First-principles data

Task: estimate the r2SCAN meta-GGA result for MgZn2BeO4 [I-42m] (remark: without LO-TO splitting).
Answer: highest Γ-point phonon frequency 655 cm⁻¹

Q: What does Boltzmann equation in r²SCAN+rVV10 give for SnONH [P21/m] (temperature: 300)?
A: The r2SCAN BTE lattice thermal conductivity at 300 K, averaged over x, y and z is 34.38 W m-1 K-1, the lattice thermal conductivity along the least conductive direction at 300 K (dispersion-corrected r2SCAN) is 9.47 W m-1 K-1, the ratio of maximum to minimum directional lattice thermal conductivity at 300 K from the Boltzmann transport equation with the r2SCAN functional is 5.20, the mean relative phonon linewidth at 300 K (dispersion-corrected r2SCAN) is 1.1 % and the coherence fraction κ_C/(κ_P + κ_C) at 300 K from r2SCAN BTE calculations is 0.60 %.

Q: What does G0W0@r²SCAN (with r²SCAN's spin-orbit coupling added) give for zinc-blende GeC [F-43m]?
A: The calculated E_g^dir (G0W0+SOC) is 4.61 eV and the calculated ΔE_g (direct minus fundamental, SOC-corrected G0W0) is 2.05 eV.

Q: What does r²SCAN, harmonic give for tetragonal Bi₂ZnO₆ [P4₂/mnm]?
A: The lowest Γ-point optical phonon frequency (r2SCAN, negative if imaginary) is 64 cm⁻¹, the r2SCAN maximum zone-center phonon frequency without the nonanalytic correction is 664 cm⁻¹, the lowest cell-doubling phonon frequency (r2SCAN, negative if imaginary) is 41 cm⁻¹, the frequency of the most unstable phonon mode from r2SCAN (negative, or 0 if all modes are stable) is 0 cm⁻¹, the max. phonon freq. (r2SCAN) is 670 cm⁻¹ and the r2SCAN phonon frequency averaged over all modes is 317 cm⁻¹.